Calculated properties

Q: What does r2SCAN+rVV10 give for YBa3Sb3 (C2/c, no. 15)?
A: The effective mass of holes at 11° to the a-axis is 0.13 mₑ, the hole mass 11° off the ab-plane normal is 0.38 mₑ and the hole effective mass along the b axis is 0.40 mₑ.

Q: What does r2SCAN+U give for CoSO4 (Cmcm, no. 63)?
A: The a-axis hole effective mass is 3.7 mₑ, the m*_h,∥c is 6.0 mₑ and the hole effective mass along the b axis is 14 mₑ.

Q: What does r2SCAN meta-GGA give for CuRb3O3 (P-1, no. 2)?
A: The hole mass m_h at 4 degrees from [1−10] is 4.3 mₑ, the hole mass m_h at 24 degrees from [11−1] is 9.8 mₑ and the hole mass m_h at 3 degrees from [111] is 22 mₑ.

Q: What does r2SCAN+U+rVV10 give for Tl2VBr5Cl (I4mm)?
A: The m_h (∥ ab) is 1.4 mₑ and the m*_h,∥c is 1.0 mₑ.

Q: What does r2SCAN+U give for SnMnZnO4 (P4122, no. 91)?
A: The m*_h,∥c is 27 mₑ.

Q: What does r2SCAN+rVV10 give for C3H10N10O2 (P-1, no. 2)?
A: The effective mass of holes at 8° to the a-axis is 5.4 mₑ and the effective hole mass at 8 degrees from the direction perpendicular to the a–c plane is 17 mₑ.

Task: estimate the r2SCAN meta-GGA result for CaSeO4 (P21/c, no. 14).
Answer: a-axis hole effective mass 4.4 mₑ, hole effective mass along the b axis 26 mₑ and effective mass of holes along c* 40 mₑ

Task: estimate the r2SCAN+rVV10 result for C15H18O5 (P21, no. 4).
Answer: effective mass of holes at 2° to the a-axis 11 mₑ, hole mass 2° off the ab-plane normal 43 mₑ and hole effective mass along the b axis 44 mₑ

Task: estimate the r2SCAN meta-GGA result for Sr2H4F13P (P4122, no. 91).
Answer: m_h (∥ ab) 24 mₑ and m*_h,∥c 19 mₑ

Q: What does r2SCAN+rVV10 give for AsO2 (P-1, no. 2)?
A: The hole mass 16° off the ab-plane normal is 1.7 mₑ, the hole mass m_h at 19° off the b-axis is 2.2 mₑ and the hole effective mass m_h* at 19° from the (100) normal is 4.5 mₑ.

Task: estimate the r2SCAN meta-GGA result for Al2MgCa2Si3O12 (P-1, no. 2).
Answer: hole mass m_h at 20 degrees from [110] 6.9 mₑ, hole mass m_h at 15 degrees from [1−10] 28 mₑ and hole mass m_h at 16 degrees from [01−1] 41 mₑ

Task: estimate the r2SCAN+rVV10 result for RbAgTcCl6 (P-31c).
Answer: m_h (∥ ab) 48 mₑ

Task: estimate the r2SCAN+rVV10 result for Sb2TeS2 (R3m, no. 160).
Answer: m_h (∥ ab) 0.40 mₑ and m*_h,∥c 0.34 mₑ

Task: estimate the r2SCAN meta-GGA result for ZnMg2SeS2 (Cmc21, no. 36).
Answer: m*_h,∥c 1.0 mₑ, hole effective mass along the b axis 2.3 mₑ and a-axis hole effective mass 3.0 mₑ

Q: What does r2SCAN meta-GGA give for NbGa2LiO6 (C2/c, no. 15)?
A: The hole mass m_h at 9 degrees from [10−1] is 1.0 mₑ, the hole mass m_h at 24 degrees from [101] is 1.7 mₑ and the hole effective mass along the b axis is 27 mₑ.

Task: estimate the r2SCAN+rVV10 result for CuYBaTeS2 (Cmcm, no. 63).
Answer: a-axis hole effective mass 0.24 mₑ, m*_h,∥c 0.97 mₑ and hole effective mass along the b axis 7.5 mₑ

Task: estimate the r2SCAN meta-GGA result for Sr2ZnUO6 (P21/c).
Answer: hole effective mass along the b axis 1.1 mₑ, hole mass m_h at 10 degrees from [10−1] 1.8 mₑ and hole mass m_h at 25 degrees from [101] 2.2 mₑ

Task: estimate the r2SCAN+rVV10 result for Cs2P2S6 (Immm).
Answer: a-axis hole effective mass 0.84 mₑ, m*_h,∥c 1.9 mₑ and hole effective mass along the b axis 9.1 mₑ

Q: What does r2SCAN meta-GGA give for Cs2ZrGe3O9 (P63/m)?
A: The m_h (∥ ab) is 11 mₑ and the m*_h,∥c is 2.6 mₑ.

Q: What does r2SCAN+rVV10 give for AgTcH2Cl8 (P-1)?
A: The hole mass 11° off the ab-plane normal is 2.2 mₑ, the effective mass of holes at 14° to the a-axis is 5.6 mₑ and the effective hole mass at 8 degrees from the direction perpendicular to the a–c plane is 9.1 mₑ.

Q: What does r2SCAN+U give for Zn2CrV3O8 (R-3)?
A: The m_h (∥ ab) is 6.7 mₑ and the m*_h,∥c is 4.5 mₑ.

Task: estimate the r2SCAN meta-GGA result for Sn(PO4)(OH) (P-1).
Answer: hole mass m_h at 7 degrees from [11−1] 1.9 mₑ, hole mass m_h at 14 degrees from [1−10] 3.7 mₑ and hole mass m_h at 17 degrees from [111] 8.4 mₑ

Task: estimate the r2SCAN meta-GGA result for Cu3AgO4 (P42/m, no. 84).
Answer: m_h (∥ ab) 6.1 mₑ and m*_h,∥c 1.7 mₑ

Task: estimate the r2SCAN+rVV10 result for Cd(O2)Cl2 (C2/m).
Answer: hole effective mass along the b axis 11 mₑ and a-axis hole effective mass 39 mₑ